Calculated properties

crystal & symmetry & system & theory & remark & result \\
\hline
MgO & - & Ti substitutional on Mg neighboring a missing Mg atom, in its lowest form at each charge & HSE06 & the supercell may bias an open shell's anisotropy; not checked against measurements & ΔE$_f$ (q = -2, E$_F$ = E$_{VBM}$) at a hydrostatic volume change ΔV/V$_0$ = -1.5% 122 meV; ΔE$_f$ (q = -2, E$_F$ = E$_{VBM}$) at a hydrostatic volume change ΔV/V$_0$ = +1.5% -125 meV; ΔE$_f$ at -2% biaxial strain in the (001) plane, lowest-energy defect orientation, q = -2, E$_F$ = E$_{VBM}$ 50 meV; ΔE$_f$ at +2% biaxial strain in the (001) plane, lowest-energy defect orientation, q = -2, E$_F$ = E$_{VBM}$ -324 meV; formation energy at -1% strain under [110] uniaxial stress relative to the unstrained crystal, charge state -2, energetically most favourable orientation, Fermi level at the valence band maximum -34 meV; formation energy at +1% strain under [110] uniaxial stress relative to the unstrained crystal, charge state -2, energetically most favourable orientation, Fermi level at the valence band maximum -154 meV \\
monoclinic HfO2 & P21/c & La on Hf's site next to interstitial Cu, in its lowest form at each charge & HSE06 & the supercell may bias an open shell's anisotropy; not checked against measurements & ΔE$_f$ (q = +1, E$_F$ = E$_{VBM}$) at a hydrostatic volume change ΔV/V$_0$ = -1.5% 386 meV; ΔE$_f$ (q = +1, E$_F$ = E$_{VBM}$) at a hydrostatic volume change ΔV/V$_0$ = +1.5% -405 meV; ΔE$_{form}$ (-2% biaxial strain, (001) plane, q = +1, E$_F$ at VBM) 730 meV; ΔE$_{form}$ (+2% biaxial strain, (001) plane, q = +1, E$_F$ at VBM) -744 meV; formation energy change ΔE$_{form}$ at the VBM for defect charge +1 (uniaxial stress ∥ [100], -1% strain) 150 meV; formation energy change ΔE$_{form}$ at the VBM for defect charge +1 (uniaxial stress ∥ [100], +1% strain) -158 meV \\
cubic Sc$_2$O$_3$ & - & Al substitutional on Sc neighboring a missing O atom, in its lowest form at each charge & HSE06 & the supercell may bias an open shell's anisotropy; not checked against measurements & ΔE$_f$ (q = +1, E$_F$ = E$_{VBM}$) at a hydrostatic volume change ΔV/V$_0$ = -1.5% -126 meV; ΔE$_f$ (q = +1, E$_F$ = E$_{VBM}$) at a hydrostatic volume change ΔV/V$_0$ = +1.5% 114 meV; ΔE$_f$ at -2% biaxial strain in the (001) plane, lowest-energy defect orientation, q = +1, E$_F$ = E$_{VBM}$ -182 meV; ΔE$_f$ at +2% biaxial strain in the (001) plane, lowest-energy defect orientation, q = +1, E$_F$ = E$_{VBM}$ 190 meV; formation energy at -1% strain under [110] uniaxial stress relative to the unstrained crystal, charge state +1, energetically most favourable orientation, Fermi level at the valence band maximum -53 meV; formation energy at +1% strain under [110] uniaxial stress relative to the unstrained crystal, charge state +1, energetically most favourable orientation, Fermi level at the valence band maximum 31 meV \\
zinc blende ZnS & F$\bar{4}$3m & Na substitutional on Zn neighboring a missing Zn atom, in its lowest form at each charge & HSE06 & not checked against measurements & ΔE$_f$ (q = -1, E$_F$ = E$_{VBM}$) at a hydrostatic volume change ΔV/V$_0$ = -1.5% 22 meV; ΔE$_f$ (q = -1, E$_F$ = E$_{VBM}$) at a hydrostatic volume change ΔV/V$_0$ = +1.5% -43 meV; ΔE$_f$ at -2% biaxial strain in the (001) plane, lowest-energy defect orientation, q = -1, E$_F$ = E$_{VBM}$ -258 meV; ΔE$_f$ at +2% biaxial strain in the (001) plane, lowest-energy defect orientation, q = -1, E$_F$ = E$_{VBM}$ -251 meV; formation energy at -1% strain under [110] uniaxial stress relative to the unstrained crystal, charge state -1, energetically most favourable orientation, Fermi level at the valence band maximum -134 meV; formation energy at +1% strain under [110] uniaxial stress relative to the unstrained crystal, charge state -1, energetically most favourable orientation, Fermi level at the valence band maximum -68 meV \\
rhombohedral perovskite LaAlO$_3$ & - & Ca substitutional on La neighboring a F substitutional on O, in its lowest form at each charge & HSE06 & rough, as the host's stress is far from linear; the supercell may bias an open shell's anisotropy; depends on the cell's size; not checked against measurements & ΔE$_f$ (q = +1, E$_F$ = E$_{VBM}$) at a hydrostatic volume change ΔV/V$_0$ = -1.5% -20 meV; ΔE$_f$ (q = +1, E$_F$ = E$_{VBM}$) at a hydrostatic volume change ΔV/V$_0$ = +1.5% 12 meV; formation energy at -1% strain under [100] uniaxial stress relative to the unstrained crystal, charge state +1, energetically most favourable orientation, Fermi level at the valence band maximum 29 meV \\
θ-Al$_2$O$_3$ & - & F substitutional on O neighboring a Mg substitutional on Al, in its lowest form at each charge & HSE06 & not checked against measurements & ΔE$_f$ (q = -2, E$_F$ = E$_{VBM}$) at a hydrostatic volume change ΔV/V$_0$ = -1.5% 192 meV; ΔE$_f$ (q = -2, E$_F$ = E$_{VBM}$) at a hydrostatic volume change ΔV/V$_0$ = +1.5% -195 meV; ΔE$_{form}$ (-2% biaxial strain, (001) plane, q = -2, E$_F$ at VBM) 260 meV; formation energy change ΔE$_{form}$ at the VBM for defect charge -2 (uniaxial stress ∥ [100], -1% strain) 23 meV; formation energy change ΔE$_{form}$ at the VBM for defect charge -2 (uniaxial stress ∥ [100], +1% strain) -22 meV \\
HfZrO4 & Pc & Y on Hf's site next to a vacancy of O, an ordered alloy, in its lowest form at each charge & HSE06 & the supercell may bias an open shell's anisotropy; not checked against measurements & formation energy change ΔE$_{form}$ of the defect in charge state 0 for a -1.5% hydrostatic change in cell volume 88 meV; formation energy change ΔE$_{form}$ of the defect in charge state 0 for a +1.5% hydrostatic change in cell volume -90 meV; change in defect formation energy at -2% biaxial strain in the (001) plane for charge state 0 93 meV; change in defect formation energy at +2% biaxial strain in the (001) plane for charge state 0 -124 meV; change in defect formation energy at -1% strain under uniaxial stress along [100], charge state 0 14 meV; change in defect formation energy at +1% strain under uniaxial stress along [100], charge state 0 -17 meV \\
hafnon (HfSiO$_4$) & - & N substitutional on O neighboring a missing O atom, in its lowest form at each charge & HSE06 & the supercell may bias an open shell's anisotropy; not checked against measurements & ΔE$_f$ (q = +2, E$_F$ = E$_{VBM}$) at a hydrostatic volume change ΔV/V$_0$ = -1.5% 95 meV; ΔE$_f$ (q = +2, E$_F$ = E$_{VBM}$) at a hydrostatic volume change ΔV/V$_0$ = +1.5% -103 meV; ΔE$_{form}$ (-2% biaxial strain, (001) plane, q = +2, E$_F$ at VBM) 196 meV; ΔE$_{form}$ (+2% biaxial strain, (001) plane, q = +2, E$_F$ at VBM) -211 meV; formation energy at -1% strain under [100] uniaxial stress relative to the unstrained crystal, charge state +2, energetically most favourable orientation, Fermi level at the valence band maximum -67 meV; formation energy at +1% strain under [100] uniaxial stress relative to the unstrained crystal, charge state +2, energetically most favourable orientation, Fermi level at the valence band maximum -175 meV \\
c-BN & - & Be substitutional on B neighboring a S substitutional on N, in its lowest form at each charge & HSE06 & not checked against measurements & formation energy change ΔE$_{form}$ of the defect in charge state 0 for a -1.5% hydrostatic change in cell volume 424 meV; formation energy change ΔE$_{form}$ of the defect in charge state 0 for a +1.5% hydrostatic change in cell volume -416 meV; formation energy relative to the unstrained crystal at -2% biaxial strain in the (001) plane, most stable orientation, defect charge 0 883 meV; formation energy relative to the unstrained crystal at +2% biaxial strain in the (001) plane, most stable orientation, defect charge 0 -864 meV; formation energy at -1% strain under [110] uniaxial stress relative to the unstrained crystal, charge state 0, energetically most favourable orientation 206 meV; formation energy at +1% strain under [110] uniaxial stress relative to the unstrained crystal, charge state 0, energetically most favourable orientation -234 meV \\
bixbyite In$_2$O$_3$ & - & C substitutional on O neighboring a Sn substitutional on In, in its lowest form at each charge & HSE06 & the supercell may bias an open shell's anisotropy; not checked against measurements & formation energy change ΔE$_{form}$ of the defect in charge state 0 for a -1.5% hydrostatic change in cell volume 54 meV; formation energy change ΔE$_{form}$ of the defect in charge state 0 for a +1.5% hydrostatic change in cell volume -54 meV; formation energy relative to the unstrained crystal at -2% biaxial strain in the (001) plane, most stable orientation, defect charge 0 -8 meV; formation energy relative to the unstrained crystal at +2% biaxial strain in the (001) plane, most stable orientation, defect charge 0 -120 meV; formation energy at -1% strain under [110] uniaxial stress relative to the unstrained crystal, charge state 0, energetically most favourable orientation -3 meV; formation energy at +1% strain under [110] uniaxial stress relative to the unstrained crystal, charge state 0, energetically most favourable orientation -29 meV \\